Simulation summary

GdHf<sub>16</sub>Ta(CN<sub>2</sub>)<sub>9</sub>N<sub>18</sub> [P3m1] by HSE06 → calculated band gap E<sub>g</sub> 3.47 eV
Ag<sub>6</sub>In<sub>6</sub>SbTe<sub>5</sub>S<sub>5</sub>At [P1] by HSEsol → calculated band gap E<sub>g</sub> 0.69 eV
KBa3(CN2)(N3)F4 [Cmme] by HSE06 → calculated band gap E<sub>g</sub> 4.31 eV
strontium magnesium phosphide (SrMg<sub>2</sub>P<sub>2</sub>) [P-3m1] by HSE06 → calculated band gap E<sub>g</sub> 2.11 eV